DFT results

crystal & case & theory & remark & result \\
\hline
an O vacancy near the interface of amorphous SiO2 on amorphous InGaZnO4 & 0.1 Å into the amorphous SiO2 from interface 2, at a site bonded to 2 In + 1 Si & TASK & one site in one model; a nearby site is lower; a lower state of another sort isn't counted; the same calculation in HSE06 missed its lab check & effective correlation energy U (negative for negative-U behavior), charge state +1 -1.61 eV \\
interstitial C defect in the near-interface region of a SiO$_2$/4H-SiC(11-20) stack & a-SiO$_2$, distance to interface 1 = 4.7 Å, q = +2: bonds to 2 O + 1 Si, q = -2: bonds to 1 O + 2 Si & HISS & one site in one model; includes a wider rearrangement of the stack; not converged with the cell's size; the same calculation in HSE06 missed its lab check & effective correlation energy U (negative for negative-U behavior), charge state -1 1.43 eV \\
interstitial oxygen in amorphous indium gallium zinc oxide (In:Ga:Zn = 2:3:1) & at a site where it rests at charge 0 as a peroxide ion, with O bonded to Ga at 1.93 Å, In at 2.18 Å, In at 2.41 Å, and O bonded to Ga at 2.04 Å, Ga at 2.25 Å & DFT-HSE06 & a learned potential made the glass; not checked against measurements, and a related check on crystals missed; a single hole may be bound too weakly; one site in one model & effective correlation energy U -0.52 eV \\
interstitial O in a-InGaZnO$_4$ at a reduced density of 5.24 g/cm³ & at a site where it rests at charge 0 as a peroxide ion, with O bonded to Ga at 1.99 Å, In at 2.21 Å, and O bonded to Zn at 2.07 Å, In at 2.25 Å, Zn at 2.29 Å & DFT-r2SCAN & a learned potential made the glass; not checked against measurements, and a related check on crystals missed; a single hole may be bound too weakly; one site in one model; includes a lasting rearrangement of the glass; a lower form of another sort isn't counted; the holes would rather be in the valence band & effective correlation energy U -1.06 eV \\
interstitial O$_2$ molecule in 1:1:2 amorphous In-Ga-Zn oxide (ratio In:Ga:Zn) & site beside a cavity, triplet O$_2$ when q = 0, no metal–O bond at either end & DFT-r2SCAN & a learned potential made the glass; not checked against measurements, and a related check on crystals missed; one site in one model & effective correlation energy U 0.64 eV \\
dangling bond on a silicon atom with two nitrogen and one oxygen nearest neighbors, in the vicinity of the Si$_4$O$_5$N$_2$/Si(001) interface & a-Si$_4$O$_5$N$_2$ side of interface 1, d = 1.9 Å & TASK & one site in one model; the same calculation in HSE06 missed its lab check & effective correlation energy U (negative for negative-U behavior), charge state 0 0.92 eV \\
O-O dimer formed by self-trapped holes (peroxide, defect charge +2) in an amorphous oxide with cation ratio In:Ga:Zn = 1:3:2 & on atoms up to a few Å from a valence-band-edge O atom initially bound to Ga at 1.91 Å, Zn at 1.94 Å and In at 2.02 Å & DD-PBE0 & a learned potential made the glass; not checked against measurements, and a related check on crystals missed; a single hole may be bound too weakly; one site in one model & effective correlation energy U -0.67 eV \\
interstitial O in amorphous Ga-Zn oxide (Ga:Zn = 1:2) & at a site where it rests at charge 0 as a peroxide ion, with O bonded to Ga at 1.95 Å, Zn at 2.07 Å, Zn at 2.25 Å, and O bonded to Zn at 2.07 Å, Zn at 2.09 Å & HSE06 (relaxed in HSE06) & a learned potential made the glass; not checked against measurements, and a related check on crystals missed; one site in one model & effective correlation energy U -0.23 eV \\
oxygen vacancy (V_O) close to the interface between amorphous HfO$_2$ and amorphous In$_3$GaZn$_2$O$_8$ & 2.5 Å deep in the a-In$_3$GaZn$_2$O$_8$ layer measured from interface 1, bonded to 3 In and 1 Zn & DFT-HSE06 & one site in one model; a lower structure may be missing; this method missed its lab check & effective correlation energy U (negative for negative-U behavior), charge state +1 -0.28 eV \\
interstitial oxygen in amorphous indium gallium zinc oxide (In:Ga:Zn = 5:1:3) & at a site where it rests at charge 0 as a peroxide ion, with O bonded to Ga at 2.03 Å, Zn at 2.14 Å, In at 2.37 Å, and O bonded to Zn at 2.13 Å, Zn at 2.21 Å, In at 2.31 Å & DD-PBE0 & a learned potential made the glass; not checked against measurements, and a related check on crystals missed; a single hole may be bound too weakly; one site in one model & effective correlation energy U -0.59 eV \\
self-trapped holes (a peroxide at charge +2) in amorphous In-Ga-Zn oxide (In:Ga:Zn = 1:4:1) & on atoms within a few Å of an O site at the top of the valence band, originally bonded to Ga at 1.82 Å, Zn at 2.00 Å, In at 2.12 Å & HSE06 (relaxed in HSE06) & a learned potential made the glass; not checked against measurements, and a related check on crystals missed; one site in one model & effective correlation energy U -0.03 eV \\
an O dangling bond (backed by one Hf) near the interface of amorphous HfO2 on monolayer MoS2 & 2.0 Å into the amorphous HfO2 from interface 1 & HISS & one site in one model; the same calculation in HSE06 missed its lab check & effective correlation energy U (negative for negative-U behavior), charge state 0 -0.04 eV \\
interstitial oxygen in amorphous indium gallium zinc oxide (In:Ga:Zn = 4:2:3) & at a site where it rests at charge 0 as a peroxide ion, with O bonded to In at 2.12 Å, In at 2.20 Å, In at 2.55 Å, and O bonded to Zn at 1.94 Å, In at 2.18 Å, Ga at 2.23 Å & DFT-HSE06 & a learned potential made the glass; not checked against measurements, and a related check on crystals missed; a single hole may be bound too weakly; one site in one model; includes a lasting rearrangement of the glass & effective correlation energy U -0.88 eV \\
interstitial O$_2$ molecule in 4:1:1 amorphous In-Ga-Zn oxide (ratio In:Ga:Zn) & site beside a cavity, triplet O$_2$ when q = 0, no metal–O bond at either end & DFT-r2SCAN & a learned potential made the glass; not checked against measurements, and a related check on crystals missed; one site in one model & effective correlation energy U -0.25 eV \\
interstitial O in amorphous Ga-Zn oxide (Ga:Zn = 2:1) & at a site where it rests at charge 0 as a peroxide ion, with O bonded to Ga at 1.86 Å, Ga at 1.92 Å, and O bonded to Ga at 2.04 Å, Zn at 2.11 Å & DFT-r2SCAN & a learned potential made the glass; not checked against measurements, and a related check on crystals missed; a single hole may be bound too weakly; one site in one model; a lower form of another sort isn't counted; the holes would rather be in the valence band & effective correlation energy U -0.16 eV \\
O_i in a-In-Zn-O (In:Zn = 2:1) & site whose relaxed geometry at charge 0 is a peroxide anion, cation neighbors In at 2.11 and 2.23 Å for one O, Zn at 1.97 Å and In at 2.20 Å for its partner & DD-PBE0 & a learned potential made the glass; not checked against measurements, and a related check on crystals missed; a single hole may be bound too weakly; one site in one model & effective correlation energy U -0.77 eV \\
O_i in a-In-Zn-O (In:Zn = 1:3) & at a site where it rests at charge 0 as a peroxide ion, with O bonded to Zn at 2.08 Å, In at 2.27 Å, and O bonded to Zn at 2.02 Å, Zn at 2.02 Å, Zn at 2.05 Å & DFT-r2SCAN & a learned potential made the glass; not checked against measurements, and a related check on crystals missed; a single hole may be bound too weakly; one site in one model; includes a lasting rearrangement of the glass & effective correlation energy U -0.58 eV \\
a Si dangling bond (backed by two Si and one O) near the interface of HfO2 on Si(001) & 0.5 Å into the Si from interface 1, the upper (001) face of Si against HfO2 & DFT-r2SCAN & one site in one model; the same calculation in HSE06 failed its lab check & effective correlation energy U (negative for negative-U behavior), charge state 0 0.79 eV \\
N on O's site in amorphous In-Ga oxide (In:Ga = 3:1) & at an O site originally bonded to Ga at 1.91 Å, In at 2.20 Å, In at 2.21 Å, In at 2.33 Å & HISS & a learned potential made the glass; not checked against measurements, and a related check on crystals missed; a single hole may be bound too weakly; one site in one model & effective correlation energy U -1.49 eV \\
N dopant at the O site of amorphous In-Zn-O with cation ratio In:Zn = 1:2 & at the oxygen site bound to zinc at 1.96 and 2.03 Å and to indium at 2.06 and 2.46 Å prior to defect formation & DD-PBE0 & a learned potential made the glass; not checked against measurements, and a related check on crystals missed; a single hole may be bound too weakly; one site in one model & effective correlation energy U -0.20 eV \\
oxygen vacancy (V_O) close to the interface between amorphous Al$_2$O$_3$ and amorphous InGa$_3$Zn$_2$O$_8$ & 4-coordinated site (all Al) in amorphous Al$_2$O$_3$, 5.2 Å away from interface 1 & HISS & one site in one model; a lower structure may be missing; the same calculation in HSE06 missed its lab check & effective correlation energy U (negative for negative-U behavior), charge state +1 0.03 eV \\
O interstitial close to the Si(110)/SiO$_2$ interface & depth 0.3 Å in Si (interface 1), bonded to 3 Si in charge state +2 and to 2 Si in charge state 0 & DFT-r2SCAN & one site in one model; its depth differs with its charge; the same calculation in HSE06 missed its lab check & effective correlation energy U (negative for negative-U behavior), charge state +1 -1.49 eV \\
dangling bond of N3≡Ga• type near the GaN(1-100)/SiO$_2$ interface & 0.7 Å from interface 2 on the GaN side & HISS & one site in one model; the same calculation in HSE06 failed its lab check on Si and SiC & effective correlation energy U (negative for negative-U behavior), charge state 0 1.01 eV \\
interstitial H near the interface of amorphous HfO2 on amorphous InGaZnO4 & 1.9 Å into the amorphous InGaZnO4 from interface 1, bonded to 1 O at charge +1, bonded to 1 O at charge -1 & HISS & one site in one model; the H stays a proton, with its electrons on the stack's own atoms; a charge may be bound only by the small cell; its depth differs with its charge; the same calculation in HSE06 missed its lab check & effective correlation energy U (negative for negative-U behavior), charge state 0 -0.93 eV \\
interstitial H near the interface of Al2O3 on As-terminated In0.5Ga0.5As(001) & 0.3 Å into the amorphous Al2O3 from interface 2, the lower As-terminated (001) face of In0.5Ga0.5As against Al2O3, bonded to 1 O at charge +1, bonded to 2 Al at charge -1 & DFT-r2SCAN & one site in one model; includes a wider rearrangement of the stack; the H stays a proton, with its electrons on the stack's own atoms; its depth differs with its charge; the same calculation in HSE06 missed its lab check & effective correlation energy U (negative for negative-U behavior), charge state 0 -0.59 eV \\
interstitial-type H defect near the boundary of non-crystalline Al$_2$O$_3$ on non-crystalline SiO$_2$ & depth of 0.3 Å in amorphous SiO$_2$ from interface 2, 1 O neighbor(s) in charge state +1, 1 Al neighbor(s) in charge state -1 & DFT-HSE06 & one site in one model; the H stays a proton, with its electrons on the stack's own atoms; this method missed its lab check & effective correlation energy U (negative for negative-U behavior), charge state 0 -2.64 eV \\
unsaturated Si bond on an Si atom bonded to one Ge, one O and one Si near the interface of HfO$_2$/SiO$_2$ on Si$_{0.5}$Ge$_{0.5}$(001) with the in-plane lattice constant of Si & distance into Si$_{0.5}$Ge$_{0.5}$ from interface 1: 0.6 Å (upper (001) face of Si$_{0.5}$Ge$_{0.5}$, SiO$_2$ overlayer) & DFT-HSE06 & one site in one model; this method failed its lab check on Si and SiC & effective correlation energy U (negative for negative-U behavior), charge state 0 0.84 eV \\
interstitial hydrogen near the interfaces of a Hf$_{0.5}$Zr$_{0.5}$O$_2$/SiO$_2$ bilayer dielectric on Si(001) & 1.0 Å into the Si from interface 1, the upper (001) face of Si against SiO$_2$, bonded to 2 Si at charge +1, bonded to 1 Si at charge -1 & HISS & one site in one model; a lower state of another sort isn't counted; not converged with the cell's size; its depth differs with its charge; the same calculation in HSE06 missed its lab check & effective correlation energy U (negative for negative-U behavior), charge state 0 -0.75 eV \\
interstitial-type H defect near the boundary of non-crystalline HfO$_2$ on non-crystalline Al$_2$O$_3$ & depth of 0.3 Å in amorphous Al$_2$O$_3$ from interface 2, 1 O neighbor(s) in charge state +1, 2 Hf neighbor(s) in charge state -1 & TASK & one site in one model; not converged with the cell's size; its depth differs with its charge; the same calculation in HSE06 missed its lab check & effective correlation energy U (negative for negative-U behavior), charge state 0 -3.86 eV \\
interstitial H near the interface of HfO2/SiO2 on Si(110) & 1.7 Å into the amorphous SiO2 from interface 4, the lower (110) face of Si against SiO2, bonded to 1 O at charge +1, bonded to 2 Hf at charge -1 & TASK & one site in one model; the H stays a proton, with its electrons on the stack's own atoms; a charge may be bound only by the small cell; its depth differs with its charge; the same calculation in HSE06 missed its lab check & effective correlation energy U (negative for negative-U behavior), charge state 0 -1.62 eV \\
oxygen monovacancy in the near-interface region of HfO$_2$/SiO$_2$ on (001) Si$_{0.75}$Ge$_{0.25}$ under Si-matched in-plane strain & 2.2 Å into the amorphous SiO2 from interface 1, the upper (001) face of Si0.75Ge0.25 against SiO2, at a site bonded to 2 Si & DFT-HSE06 & one site in one model; not converged with the cell's size; this method missed its lab check & effective correlation energy U (negative for negative-U behavior), charge state +1 0.07 eV \\
H interstitial close to the Si(001)/Si$_3$N$_4$ interface & depth 8.5 Å in Si (interface 1), bonded to 2 Si in charge state +1 and to 1 Si in charge state -1 & DFT-HSE06 & one site in one model; this method missed its lab check & effective correlation energy U (negative for negative-U behavior), charge state 0 -0.21 eV \\